1. amorphous In-Ga oxide (In:Ga = 1:2), Ga atom (neighbours O at 1.87, 1.97, 2.03 and 2.10 Å; H at 1.55 Å; nearest metal Ga at 2.78 Å; 1.55 Å from the defect) at interstitial H (charge -1; as H on metal; nearest metals Ga at 1.5 Å, Ga at 2.2 Å, Ga at 2.8 Å, Ga at 3.1 Å and Ga at 3.7 Å): DFT (r2SCAN) (remark: such values missed their lab check; a learned potential made the glass; usually not the lowest form at this charge; includes a lasting rearrangement of the glass) ⁷¹Ga quadrupolar coupling constant C_Q -29.7 MHz, asymmetry parameter η of the electric field gradient tensor 0.23
2. amorphous InGaZnO4, Ga atom (bonded to 4 O; 3.60 Å from the defect) at an O vacancy (charge +2; the missing O was bonded to 1 Ga and 2 Zn; nearest metals Zn at 2.3 Å, Zn at 3.0 Å, Ga at 3.4 Å, Zn at 3.5 Å and Ga at 3.6 Å): LAK on r2SCAN geometries (remark: such values missed their lab check; a learned potential made the glass; includes a lasting rearrangement of the glass) ⁷¹Ga quadrupolar coupling constant C_Q 13.2 MHz
3. amorphous In-Ga-Zn-O (In:Ga:Zn = 1:1:2), Ga atom (bonded to 4 O; 3.91 Å from the defect) at interstitial H (charge -1; as H on metal; nearest metals Zn at 1.7 Å, In at 1.9 Å, Ga at 2.9 Å, Zn at 3.4 Å and Zn at 3.5 Å): LAK on r2SCAN geometries (remark: such values missed their lab check; a learned potential made the glass; usually not the lowest form at this charge) ⁷¹Ga quadrupolar coupling constant C_Q 25.0 MHz
4. amorphous In-Ga-Zn-O (In:Ga:Zn = 1:3:2), Ga atom (bonded to 4 O; 3.52 Å from the defect) at interstitial H (charge -1; as a hydroxyl; nearest metals Zn at 2.5 Å, In at 2.7 Å, Ga at 2.8 Å, In at 2.8 Å and In at 3.0 Å): HSE06 on r2SCAN geometries (remark: such values missed their lab check; a learned potential made the glass; metals trap two of the electrons, and in HSE06 such forms are almost never as stable as charge +1; includes a lasting rearrangement of the glass) ⁷¹Ga quadrupolar coupling constant C_Q -11.7 MHz